DFT results

Formula; Space group; Theory; Θ_CW [K]
FeMgO14P4V; P1; r2SCAN+U; -5.0
Ca2NiTa2O8; C2/c; r2SCAN+U; 8.0
Br6CaCs2V; R-3m; r2SCAN+U+rVV10; -5.0
B4F3FeKO6; P2_1/c; r2SCAN+U; -0.97